Simulation summary

At the MACE-MPA-0+D3(BJ) (machine-learned potential) level, YInSe3 [P3m1] shows a compression modulus of 32 GPa.

At the DFT-HSE06 level, K₂CaZrS₄ [P2/m, No. 10] shows a calculated minimum direct band gap of 2.078 eV.

At the PET-OMAD-S (machine-learned potential) level, Sn4BN3 [Pm-3m] shows a polycrystalline longitudinal sound velocity of 5.981 km s⁻¹, a transverse wave speed cT in a polycrystalline solid of 3.394 km s⁻¹ and a Debye temperature from elastic constants of 469.6 K.

According to r2SCAN+D3(BJ), TiTeSe₂S₂ [P1̄, No. 2] (+1.2% biaxial strain in the (100) plane) (remark: without LO-TO splitting) has a highest Γ-point phonon frequency of 318 cm-1.